DFT results

Rb2Ca2BiP (P4mm) / r2SCAN+rVV10 / average atomic basin volume of rubidium from Bader analysis: 33.9 Å3 / average atomic basin volume of calcium from Bader analysis: 16.3 Å3 / average atomic basin volume of bismuth from Bader analysis: 66.3 Å3 / average atomic basin volume of phosphorus from Bader analysis: 55.0 Å3
CuIn2SbO6 (R3) / r²SCAN / bandgap calculated with spin–orbit coupling (SOC): 0.00 eV